Calculated properties

In2Sb3 (space group P-3m1), (10-11)-oriented surface, film 14.3 angstroms in thickness
functional: AM05
remark: doubtful: it includes the strain energy of another functional's geometry
surface energy γ: 0.28 J/m^2

AgIn3Na2S6 (space group C2/m)
functional: PET-OMAD-S+D3(BJ) (machine-learned potential)
average volume per atom: 19.3 Å3/atom

orthorhombic AgAlO2, (010)-oriented surface, film 3.4 angstroms in thickness
functional: DFT-PBEsol
surface energy γ: 1.30 J/m^2

CN4Nb5 (space group I4/m), neutral O at an interstitial site (O_i), 30-atom simulation cell
functional: DFT-PBEsol
maximum atomic displacement in the host lattice: 0.464 angstrom